compound, system, functional, remark, result
"Si(111), with one H on each top Si atom", "etch step (*Si)3SiH + H2O(g) + NH3(g) → (*Si)3Si(OH) + H2(g) + NH3(g) (H2O replacing H, with NH3 as the proton's relay), 1.15 nm² cell", r²SCAN+rVV10, -, equilibrium length of the newly formed Si-O bond in the optimized product structure 1.66 angstrom
α-cristobalite SiO2(101) with 4.9 single silanols per nm², "reaction O-H* + SiMe3Cl + pyridine → O-SiMe3* + pyridine·HCl (first ligand exchange), 1.63 nm² cell", r²SCAN+rVV10, -, Si-O internuclear distance across the new bond in the optimized product structure 1.66 angstrom
amorphous Al2O3 with 7.2 OH/nm², "reaction SiH3(nBu) → SiH2(nBu)* + H* (SiH3(nBu) = butylsilane), 1.11 nm² of surface per supercell", r²SCAN+rVV10, one patch of a glass that a learned potential made; the product is barely a minimum; the slab has a lower form, "length of the Si-O bond created by the reaction, measured in the product 1.73 angstrom; length of the H-Al bond created by the reaction, measured in the product 1.58 angstrom"